First-principles data

| Formula | Space group | System | Theory | Remark | Result |
|---|---|---|---|---|---|
| α-Ga2O3 | R-3c | Mg on Ga's site, in the growth that favours it most, with chemical potentials relative to the elements of -5.3 eV for Mg and -3.53 eV for Ga | r2SCAN with HSE06 band edges + a polaron self-interaction correction | not checked against measurements | defect formation energy ΔH$_{D}$,q (q = 0, E$_{F}$ = E$_{V}$) 2.32 eV |
| isolated Mo adatom on a pseudomorphic Zn monolayer on Cu(100) | - | - | transition-state theory on r2SCAN+rVV10 | not checked against measurements; the adatom is metastable, as it's lower once it enters or rearranges the surface; the adatom is partly embedded, or the surface buckles under it; probably depends on the cell's size; the added element's arrangement is assumed; the prefactor is assumed, and may be tenfold off | adatom-surface atom exchange rate per path at 25 °C 250 s⁻¹; adatom-surface atom exchange rate per path at 100 °C 25000 s⁻¹; adatom-surface atom exchange rate per path at 250 °C 4.7e+06 s⁻¹; adatom-surface atom exchange rate per path at 400 °C 8.6e+07 s⁻¹ |
| a free-standing (100) film of 6 cation layers cut from polar orthorhombic (Pca21) HfO2 | - | polar axis c, with 2 × (O replaced by NH) on each face per 25 Å² cell | HSE06 on r2SCAN+rVV10 geometries | not checked against measurements | surface energy γ (mean of both faces, relative to the crystal and free NH3 and H2O at 0 K) 2.80 J m⁻²; energy measured from bulk monoclinic (P21/c) and reservoirs of free NH$_{3}$ and H$_{2}$O at 0 K 808.2 meV per cation; bulk energy of the parent phase with respect to monoclinic P21/c bulk 72.4 meV per cation; total-energy change per substitution of NH for O on the bare film, with uptake of NH$_{3}$ and release of H$_{2}$O (negative when energetically favoured) 1.005 eV |
| InGaZnO$_{4}$ with an amorphous structure | - | O atom (bonded to 2 In and 1 Ga; 3.14 Å from the defect) at an O vacancy holding one H (charge +1; as H on metal; the missing O was bonded to 1 In, 1 Ga and 1 Zn; nearest metals Zn at 2.0 Å, Ga at 2.0 Å, In at 2.5 Å, Ga at 2.7 Å and Ga at 3.1 Å) | r²SCAN | not checked against measurements; a learned potential made the glass; without the cell's charged background, about 0.2 eV higher per unit of positive charge; with the core hole its sign may differ | O 1s binding energy shift in the initial-state approximation, relative to the O mean in the pristine film 0.09 eV; O 1s BE shift (initial state only, same atom, defective minus pristine) 0.16 eV |
| pristine Mo(110) | - | Hf atom (bonded to 2 H and 8 C, and to 3 Mo of the surface) of intact adsorbed HfCp2Me2, surface coverage 0.89 nm⁻² | r2SCAN ΔSCF on r2SCAN+rVV10 geometries | its lab check passed, but had no case like this; partly dissociated, with a bond stretched by over 18%; its calibration, in a metal, may not carry over; at best metastable, as a reacted form is lower; less sure for a transition metal in a compound | Hf 4f7/2 BE (vs. E$_{F}$, one-point calibration to experiment) 15.24 eV |
| carbon | Fd$\bar{3}$m | triaxial tension, σ$_{1}$ = σ$_{2}$ = σ$_{3}$ | r²SCAN | - | stress under hydrostatic tension at 12% mean linear strain 79.8 GPa; stress under hydrostatic tension at 14% mean linear strain 82.8 GPa; stress under hydrostatic tension at 16% mean linear strain 84.1 GPa; stress under hydrostatic tension at 18% mean linear strain 84.1 GPa; stress under hydrostatic tension at 20% mean linear strain 83.0 GPa; stress under hydrostatic tension at 22% mean linear strain 81.1 GPa |
| scission of surface-bound CH$_{3}$C(O)$_{2}$CHC(CH$_{3}$)O into surface-bound CH$_{3}$C(CH)O and CH$_{3}$C(O)O on Ni(111) | - | - | rev-vdW-DF2 | - | length of the breaking C-C bond at the TS 1.89 Å; TS imaginary mode frequency with a frozen slab (absolute value) 328 cm-1; q$_{Bader}$(ads) at the TS -1.53 e; zero-point energy correction to the forward activation energy -0.06 eV |
| c-elemental silicon | - | H–O defect pair (H$_\text{i}$–O$_\text{i}$), charge +1, Cs symmetry, local vibrational mode: the highest of 4, an asymmetric Si-H-Si stretch | r²SCAN | - | fractional contribution of the defect's hydrogen atom to the kinetic energy of the mode 0.98; angle of the mode eigenvector to a ⟨111⟩ axis at the defect's hydrogen atom 3 degrees |